Computed values

Compound & Space group & Method & Result & lab value \\
\hline
LaAg3O4 & Pm-3n, no. 223 & r²SCAN & density ρ 7.64 g/cm³; E_compound − E_competing phases 66 meV/atom; cohesion energy 4.23 eV/atom; DOS at the Fermi level 0.38 per eV per atom & - \\
SrCo2Ga5 & Immm, no. 71 & r²SCAN & density ρ 6.63 g/cm³; E_compound − E_competing phases 68 meV/atom; cohesion energy 3.47 eV/atom; DOS at the Fermi level 0.54 per eV per atom & - \\
Ag8InAl6TcF32 & P-1, no. 2 & r²SCAN & density ρ 5.20 g/cm³; E_compound − E_competing phases 63 meV/atom; cohesion energy 4.42 eV/atom & - \\
scandium orthoaluminate (ScAlO3) & R3c, no. 161 & r²SCAN & density ρ 4.08 g/cm³; E_compound − E_competing phases 55 meV/atom; cohesion energy 6.76 eV/atom & ScAlO3 (perovskite, Pnma): density 4.28 g/cm³ \\
Bi3GaMo2O12 & P-4 & r²SCAN & density ρ 7.05 g/cm³; E_compound − E_competing phases 18 meV/atom; cohesion energy 4.87 eV/atom & - \\
double perovskite La2MgGeO6 & - & r2SCAN+U & density ρ 6.66 g/cm³; E_compound − E_competing phases -22 meV/atom & - \\
Co2SiB2 & Immm, no. 71 & r²SCAN & density ρ 6.09 g/cm³; E_compound − E_competing phases 204 meV/atom; cohesion energy 5.40 eV/atom; DOS at the Fermi level 0.35 per eV per atom & - \\
La4Cu2O5Se2 & P-4m2, no. 115 & r²SCAN & density ρ 6.41 g/cm³; cohesion energy 6.03 eV/atom & - \\
Sr3Mg8Rh4 & Fm-3m, no. 225 & r²SCAN & density ρ 4.53 g/cm³; E_compound − E_competing phases 70 meV/atom; cohesion energy 3.00 eV/atom; DOS at the Fermi level 0.37 per eV per atom & - \\
Mn8Sb16O33 & P1, no. 1 & r2SCAN+U & density ρ 5.36 g/cm³; E_compound − E_competing phases 27 meV/atom & - \\
TiAl2Si & P42/mmc, no. 131 & r²SCAN & density ρ 3.69 g/cm³; E_compound − E_competing phases 34 meV/atom; cohesion energy 4.54 eV/atom; DOS at the Fermi level 0.29 per eV per atom & - \\
rutile-type chromium(IV) oxide & - & r²SCAN & density ρ 4.94 g/cm³; E_compound − E_competing phases -25 meV/atom; cohesion energy 5.24 eV/atom; DOS at the Fermi level 0.14 per eV per atom & density 4.83 g/cm³ (rutile), cohesive energy 5.16 eV per atom \\
GeTa16Mo8Se47 & Cm, no. 8 & r²SCAN & density ρ 7.55 g/cm³; E_compound − E_competing phases 23 meV/atom; cohesion energy 4.94 eV/atom & - \\
Li3LaAs2 & Pmn21, no. 31 & r²SCAN & density ρ 4.18 g/cm³; E_compound − E_competing phases 80 meV/atom; cohesion energy 3.50 eV/atom & - \\
Cs4In3AlSi2P8 & P222 & r2SCAN+rVV10 & density ρ 4.01 g/cm³; E_compound − E_competing phases 4 meV/atom; cohesion energy 3.48 eV/atom & - \\
AgMg6ScS8 & Fm-3m, no. 225 & r²SCAN & density ρ 3.18 g/cm³; E_compound − E_competing phases 21 meV/atom; cohesion energy 4.14 eV/atom & - \\